DFT results

| formula | space group | system | experimental value | functional | result |
|---|---|---|---|---|---|
| monoclinic CoNiAlSi2 (cobalt nickel aluminum silicide) | P2/c | (2+2) SL | - | DFT (r2SCAN) | calculated bandgap 0.00 eV |
| Ca4Pt4AlCd | Pmmn | 2 + 2 superlattice | - | DFT (PBEsol) | heat of formation -0.86 eV atom⁻¹ |
| SrY2S4 | P2/m | - | SrY2S4 (Th3P4 type, I-43d): density = 4.2 g/cm³ (pycnometer) | hybrid DFT (HSE06) | ρ 3.453 g cm⁻³; average nearest-neighbor distance 2.756 angstrom; lattice parameter a 6.778 angstrom; unit cell dimension b 4.026 angstrom; c 7.270 angstrom; β angle of the conventional unit cell 107.4 deg |
| tetragonal Ba-Sr-Mg compound BaSr2Mg | P4mm | - | - | hybrid DFT (HSE06) | c33 19.06 GPa; c44 11.39 GPa; maximum phonon frequency at Γ (simulation cell) 158.5 cm⁻¹; Hill-averaged Poisson ratio 0.222; aggregate compressional wave velocity VP 3.000 km s⁻¹; transverse sound velocity vt of the polycrystalline aggregate 1.794 km s⁻¹ |